| Compound | Space group | Method | Result |
|---|---|---|---|
| BaLaTe2 | R-3m | SevenNet-0 (machine-learned potential) | isotropic shear modulus μ (Hill approximation) 13.30 GPa; E_VRH 35.69 GPa; C11 55.70 GPa; C12 26.37 GPa; C13 32.12 GPa; C33 44.99 GPa |
| In2SSe2 | Cm | PBEsol | isotropic shear modulus μ (Hill approximation) 12.57 GPa; E_VRH 32.22 GPa; Poisson's ratio (Voigt–Reuss–Hill average) 0.281; vL (polycrystal) 2.854 km s⁻¹; shear sound speed (polycrystalline) 1.575 km s⁻¹; Debye temperature ΘD from the average sound velocity 173.1 K |